Computed values

* amorphous oxide of In and Ga in the atomic ratio 3:1, O atom (bonded to 3 In and 1 Ga; 2.56 Å from the defect) at interstitial H (charge +1; as a hydroxyl; nearest metals In at 2.6 Å, Ga at 2.6 Å, Ga at 2.7 Å, In at 2.9 Å and In at 2.9 Å): LAK on r2SCAN geometries (remark: such values missed their lab check; a learned potential made the glass) ¹⁷O C_Q 2.58 MHz